In3HfBr7 (Cm)
functional: r²SCAN+rVV10
heat of formation: -1.09 eV per atom

rocksalt rubidium hydride, Dy_Rb
functional: hybrid DFT (HSE06)
remark: further charges may be stable; 4f levels left out
double donor level (2+/+) above E_v: 2.76 eV
double donor level (2+/+) below E_c: 1.14 eV

Y6VO12 (R-3), (10-11) surface, ending in O over Y
functional: DFT (r2SCAN)
E_vac − E_F: 5.00 eV

(103) TbRh₂Si₂ surface (I4/mmm, #139), top layer Rh, then Si
functional: DFT (r2SCAN)
E_vac − E_F: 4.20 eV

(110) Sc₃Zn₃O surface (Fd3̄m, #227), top layer Sc₂Zn₃O, then Zn
functional: DFT (r2SCAN)
E_vac − E_F: 3.46 eV

zincblende zinc sulphide, interstitial Ga diffusion, 1+ charge state
functional: DFT (r2SCAN)
remark: this method missed its lab check
activation energy for 3D migration: 0.35 eV

(311) cubic Laves phase YbRh₂ surface, top layer a half layer of Rh, then Yb
functional: DFT (r2SCAN)
scalar surface stress ½ Tr f (positive if tensile): 2.1 N/m

corundum (aluminum oxide), Cl_O–Si_Al
functional: DFT (r2SCAN)
remark: Cl_O–Si_Al(-2) has rearranged away from the named sites; the host may rearrange around Cl_O–Si_Al(-2); the host may rearrange around Cl_O(-1)
pair binding energy for Cl_O′ + Si_Al′ → (Cl_O-Si_Al)′′ (positive = bound): 2.38 eV

palladium phosphide sulfide (Pbcn, #60)
functional: r²SCAN+rVV10
calculated monolayer band gap: 1.41 eV
calculated minimum direct band gap of the monolayer: 1.55 eV

SrTiN₂ (P4/nmm, #129), C_N, 2a (0.75, 0.25, 0)
functional: r²SCAN with HSE06 band edges
number of unpaired electrons in the +3 charge state: 0.00
number of unpaired electrons in the 0 charge state: 1
number of unpaired electrons in the -1 charge state: 0.00

AgScSe2 (P-3m1), Nd on Ag's site, in the growth that favours it most
functional: r²SCAN with HSE06 band edges
remark: further charges may be stable
energy of defect formation with the Fermi level at the gap centre: 1.66 eV

GeSe0.208S1.792 (Fdd2), random alloy
functional: r²SCAN+rVV10
average nearest-neighbor distance d(Ge–Se): 2.35 Å
average nearest-neighbor distance d(Ge–S): 2.23 Å

α-cadmium diphosphide, v_P, 4a (0.01, 0.73, 0.15)
functional: r²SCAN with HSE06 band edges
zero-phonon line energy E_ZPL for capture of a hole by the defect with charge -1: 1.08 eV
Franck-Condon shift d_FC for capture of a hole by a center of charge -1: 0.38 eV
mean energy of the phonons coupled to hole capture by a centre of charge -1: 15 meV
classical activation energy for non-radiative capture of a hole by the defect with charge -1: 0.33 eV
luminescence band maximum for radiative capture of a hole by the defect with charge -1: 0.70 eV
photoluminescence linewidth at 300 K for recombination of a valence-band hole with the defect in charge state -1: 0.33 eV

(110) Pt₃Ge surface (C2/m, #12), top layer Pt, then Pt₂Ge
functional: DFT (r2SCAN)
scalar surface stress ½ Tr f (positive if tensile): 3.9 N/m

La₂NiPt₀.₅Mn₀.₅O₆ (P2₁/c, #14), disordered solid solution
functional: r²SCAN+U
volume: 12.1 Å³ per atom

β-C2S, v_Ca×, Wyckoff 4e, x = 0.3, y = 0.66, z = 0.57, calcium-rich growth conditions
functional: DFT (r2SCAN)
formation energy without structural relaxation: 10.67 eV
total magnetic moment change ΔM: 0.0 Bohr magnetons

(110) Yb₄As₃ surface (I4̄3d, #220), top layer As, then YbAs and, on the other side, top layer YbAs, then 2 Yb
functional: r²SCAN+rVV10
average surface energy of the two slab faces: 1.38 J m⁻²
half the trace of the mean surface stress tensor (tensile positive): 0.1 N/m

HfTiN (Cmmm, #65)
functional: DFT (r2SCAN)
volume: 13.8 Å³ per atom

monoclinic HfO2 (P21/c), Ba on Hf's site next to Sn on Hf's site
functional: hybrid DFT (HSE06)
double acceptor level (-/2-) above E_v: 1.71 eV
double acceptor level (-/2-) below E_c: 3.97 eV

(110) Rb₂WCl₆ surface (C2/m, #12), top layer RbCl₃, then W, from the bulk band edges
functional: hybrid DFT (HSE06)
electron affinity: 4.35 eV

monoclinic zirconium dioxide, v_O× (on the site with bonds of Zr 2.05, Zr 2.07, Zr 2.16 Å), neutral charge state
functional: RPA+ on r²SCAN's orbitals
remark: this method missed its lab check
defect formation energy (DFE) w.r.t. one half of a free O₂ molecule: 6.55 eV

α-strontium cyanamide, Mn_Sr
functional: r²SCAN with HSE06 band edges
remark: further charges may be stable
number of unpaired electrons in the +2 charge state: 3
number of unpaired electrons in the +1 charge state: 4
number of unpaired electrons in the 0 charge state: 5
number of unpaired electrons in the -2 charge state: 3

(311̄) Sr₂Cu₂ZrS₅ surface (C2/m, #12), top layer Cu, then SrS, from the bulk band edges
functional: hybrid DFT (HSE06)
electron affinity: 3.57 eV

beta-silicon nitride, P_Si–Ti_Si
functional: hybrid DFT (HSE06)
remark: some electrons of P_Si–Ti_Si(-4) may be the host's own; P_Si–Ti_Si(-4) may not be converged; some electrons of P_Si–Ti_Si(-5) may be the host's own; P_Si–Ti_Si(-5) may not be converged
transition level (4-/5-) above E_v: 5.63 eV
transition level (4-/5-) below E_c: 0.15 eV